Computed values

compound & space group & method & result \\
\hline
Ca$_2$LaTaN$_4$ & Pmn2$_1$ & r2SCAN meta-GGA & absolute value of eQV_zz/h at the lanthanum nucleus 29.7 MHz; highest La NQR frequency 6.30 MHz; EFG V$_{zz}$ (Ta) 24.0 ×10²¹ V/m²; η of the EFG at Ta 0.28; absolute value of eQV_zz/h at the tantalum nucleus 1839 MHz; highest Ta NQR frequency 391 MHz \\
LaAu$_4$Al$_4$ & P4$_2$/nmc & r2SCAN meta-GGA & absolute value of eQV_zz/h at the aluminum nucleus 3.02 MHz; highest Al NQR frequency 0.902 MHz \\
Ca$_3$NiGa$_3$Ge$_2$ & P$\bar{6}$2m & r2SCAN meta-GGA & absolute value of eQV_zz/h at the nickel nucleus 14.2 MHz; highest Ni NQR frequency 7.11 MHz; EFG V$_{zz}$ (Ga) -6.46 ×10²¹ V/m²; η of the EFG at Ga 0.11; absolute value of eQV_zz/h at the gallium nucleus 26.7 MHz; highest Ga NQR frequency 13.4 MHz \\
LaHICl & P63mc & r2SCAN+rVV10 & absolute value of eQV_zz/h at the hydrogen nucleus 0.026 MHz; highest H NQR frequency 0.019 MHz; EFG V$_{zz}$ (I) 6.59 ×10²¹ V/m²; η of the EFG at I 0.00; absolute value of eQV_zz/h at the iodine nucleus 110 MHz; highest I NQR frequency 32.9 MHz \\
SrMg$_3$In$_4$ & P4/mmm & r2SCAN meta-GGA & absolute value of eQV_zz/h at the indium nucleus 48.6 MHz; highest In NQR frequency 7.48 MHz \\
Zr$_2$CoPt$_9$ & P4/mmm & r2SCAN meta-GGA & absolute value of eQV_zz/h at the cobalt nucleus 30.8 MHz; highest Co NQR frequency 6.61 MHz \\
SrPd$_2$Zn$_3$ & Cmcm & r2SCAN meta-GGA & absolute value of eQV_zz/h at the palladium nucleus 145 MHz; highest Pd NQR frequency 43.1 MHz \\
Sr$_2$ZnReO$_6$ & I4/m & r2SCAN meta-GGA & absolute value of eQV_zz/h at the zinc nucleus 2.47 MHz; highest Zn NQR frequency 0.703 MHz; EFG V$_{zz}$ (Re) 16.2 ×10²¹ V/m²; η of the EFG at Re 0.53; absolute value of eQV_zz/h at the rhenium nucleus 758 MHz; highest Re NQR frequency 217 MHz \\
La$_6$N$_2$Se$_3$S & C2/m & r2SCAN meta-GGA & absolute value of eQV_zz/h at the sulfur nucleus 0.583 MHz; highest S NQR frequency 0.305 MHz \\
BaMg$_2$MnTe$_4$ & Cmcm & r2SCAN+rVV10 & absolute value of eQV_zz/h at the magnesium nucleus 1.88 MHz; highest Mg NQR frequency 0.547 MHz; EFG V$_{zz}$ (Mn) 0.50 ×10²¹ V/m²; η of the EFG at Mn 0.44; absolute value of eQV_zz/h at the manganese nucleus 4.03 MHz; highest Mn NQR frequency 1.17 MHz \\
Ca$_5$Ni$_2$As & I4/mcm & r2SCAN meta-GGA & absolute value of eQV_zz/h at the arsenic nucleus 24.1 MHz; highest As NQR frequency 12.1 MHz \\
LaCrO3 & R-3c & r2SCAN+U & absolute value of eQV_zz/h at the chromium nucleus 1.40 MHz; highest Cr NQR frequency 0.698 MHz; EFG V$_{zz}$ (O) 4.41 ×10²¹ V/m²; η of the EFG at O 0.27; absolute value of eQV_zz/h at the oxygen nucleus 2.73 MHz; highest O NQR frequency 0.807 MHz \\
Sr$_2$NiPdN & P4/mmm & r2SCAN meta-GGA & absolute value of eQV_zz/h at the nickel nucleus 9.84 MHz; highest Ni NQR frequency 4.92 MHz; EFG V$_{zz}$ (N) -2.20 ×10²¹ V/m²; η of the EFG at N 0.00; absolute value of eQV_zz/h at the nitrogen nucleus 1.09 MHz; highest N NQR frequency 0.816 MHz \\
La2Co2Cu & Immm & r2SCAN meta-GGA & absolute value of eQV_zz/h at the cobalt nucleus 44.6 MHz; highest Co NQR frequency 9.55 MHz; EFG V$_{zz}$ (Cu) -8.72 ×10²¹ V/m²; η of the EFG at Cu 0.11; absolute value of eQV_zz/h at the copper nucleus 46.4 MHz; highest Cu NQR frequency 23.2 MHz \\
NaBiSe2 & R-3m & r2SCAN+rVV10 & absolute value of eQV_zz/h at the bismuth nucleus 24.4 MHz; highest Bi NQR frequency 4.06 MHz; EFG V$_{zz}$ (Se) 0.197 ×10²¹ V/m²; η of the EFG at Se 0.00 \\
C$_6$H$_{24}$Br$_2$N$_4$O$_2$ & P2$_1$/c & r2SCAN+rVV10 & absolute value of eQV_zz/h at the bromine nucleus 39.5 MHz; highest Br NQR frequency 21.1 MHz \\
SrMgRh & P$\bar{6}$2m & r2SCAN meta-GGA & absolute value of eQV_zz/h at the magnesium nucleus 3.57 MHz; highest Mg NQR frequency 1.07 MHz \\
Ta2VIr & P42/mmc & r2SCAN meta-GGA & absolute value of eQV_zz/h at the vanadium nucleus 1.59 MHz; highest V NQR frequency 0.340 MHz \\
SrNiBi$_2$ & C2/m & r2SCAN+rVV10 & absolute value of eQV_zz/h at the nickel nucleus 7.82 MHz; highest Ni NQR frequency 3.92 MHz \\
HfCuGaAl & Pmmm & r2SCAN meta-GGA & absolute value of eQV_zz/h at the copper nucleus 15.6 MHz; highest Cu NQR frequency 7.95 MHz; EFG V$_{zz}$ (Ga) 8.86 ×10²¹ V/m²; η of the EFG at Ga 0.09; absolute value of eQV_zz/h at the gallium nucleus 36.6 MHz; highest Ga NQR frequency 18.3 MHz \\
YHBrCl & R3m & r2SCAN+rVV10 & absolute value of eQV_zz/h at the chlorine nucleus 0.887 MHz; highest Cl NQR frequency 0.444 MHz \\
Li$_2$TlAlO$_4$ & I$\bar{4}$2m & r2SCAN meta-GGA & absolute value of eQV_zz/h at the oxygen nucleus 5.33 MHz; highest O NQR frequency 1.56 MHz \\
CsRbAu$_2$Hg$_2$ & P$\bar{3}$m1 & r2SCAN meta-GGA & absolute value of eQV_zz/h at the rubidium nucleus 3.04 MHz; highest Rb NQR frequency 1.52 MHz \\
Ba$_2$Co$_3$N$_2$ & Cmce & r2SCAN meta-GGA & absolute value of eQV_zz/h at the nitrogen nucleus 1.16 MHz; highest N NQR frequency 1.04 MHz \\
Cs2NpO2Cl4 & C2/m & r2SCAN+U & absolute value of eQV_zz/h at the oxygen nucleus 1.38 MHz; highest O NQR frequency 0.411 MHz; EFG V$_{zz}$ (Cl) -6.18 ×10²¹ V/m²; η of the EFG at Cl 0.93; absolute value of eQV_zz/h at the chlorine nucleus 12.2 MHz; highest Cl NQR frequency 6.92 MHz \\
SrGaSbO & P6$_3$mc & r2SCAN meta-GGA & absolute value of eQV_zz/h at the gallium nucleus 16.7 MHz; highest Ga NQR frequency 8.36 MHz; EFG V$_{zz}$ (Sb) -13.4 ×10²¹ V/m²; η of the EFG at Sb 0.00; absolute value of eQV_zz/h at the antimony nucleus 176 MHz; highest Sb NQR frequency 52.9 MHz \\
Mg8InGa2 & C2/m & r2SCAN meta-GGA & absolute value of eQV_zz/h at the gallium nucleus 10.8 MHz; highest Ga NQR frequency 5.88 MHz \\
Cs$_2$HfSeS$_2$ & Cmcm & r2SCAN+rVV10 & absolute value of eQV_zz/h at the hafnium nucleus 1201 MHz; highest Hf NQR frequency 254 MHz; EFG V$_{zz}$ (Se) -2.26 ×10²¹ V/m²; η of the EFG at Se 0.44; EFG V$_{zz}$ (S) 0.28 ×10²¹ V/m²; η of the EFG at S 0.04 \\
La$_7$Co$_2$Zn$_2$ & Cmmm & r2SCAN meta-GGA & absolute value of eQV_zz/h at the zinc nucleus 6.79 MHz; highest Zn NQR frequency 2.04 MHz \\
rubidium potassium cadmium chloride RbK2CdCl5 & Immm, no. 71 & r2SCAN+rVV10 & absolute value of eQV_zz/h at the potassium nucleus 2.01 MHz; highest K NQR frequency 1.01 MHz; EFG V$_{zz}$ (Cd) 1.10 ×10²¹ V/m²; η of the EFG at Cd 0.05 \\
V$_4$C$_2$PS & P$\bar{6}$m2 & r2SCAN meta-GGA & absolute value of eQV_zz/h at the sulfur nucleus 3.30 MHz; highest S NQR frequency 1.65 MHz \\
TiCu$_2$P$_2$ & P6$_3$/mmc & r2SCAN meta-GGA & absolute value of eQV_zz/h at the copper nucleus 2.40 MHz; highest Cu NQR frequency 1.20 MHz; EFG V$_{zz}$ (P) 3.47 ×10²¹ V/m²; η of the EFG at P 0.00 \\